| crystal | case | functional | remark | result |
|---|---|---|---|---|
| H interstitial near the amorphous Al2O3/amorphous InGaZnO4 interface | 2.1 Å into the amorphous InGaZnO4 from interface 1, bonded to 1 O at charge +1, bonded to 1 Zn at charge -1 | TASK | one site in one model; a metastable level in HSE06; the same calculation in HSE06 missed its lab check | transition level above valence band of amorphous InGaZnO4 (0/-1) 0.78 eV |
| C_O near the interface of an a-SiO2 layer on a-InGaZnO4 (model #2) | 2.0 Å into the amorphous InGaZnO4 from interface 1 | HSE | one site in one model; one charge is only metastable; the glass itself may hold the carrier; includes a wider rearrangement of the stack; an unsure charge correction; this method missed its lab check | transition level above valence band of amorphous InGaZnO4 (+4/+3) 2.89 eV; transition level above valence band of amorphous InGaZnO4 (+4/+1) 2.63 eV |
| H interstitial near the amorphous HfO2/amorphous InGaZnO4 interface | 3.3 Å into the amorphous HfO2 from interface 2, bonded to 1 O at charge +1, bonded to 1 Hf + 1 In at charge -1 | HSE | one site in one model; one charge is only metastable; its depth differs with its charge; this method missed its lab check | transition level above valence band of amorphous InGaZnO4 (+1/-1) 3.69 eV; transition level below conduction band of amorphous InGaZnO4 (+1/-1) -1.07 eV; transition level above valence band of amorphous HfO2 (+1/-1) 3.25 eV; transition level below conduction band of amorphous HfO2 (+1/-1) 2.31 eV |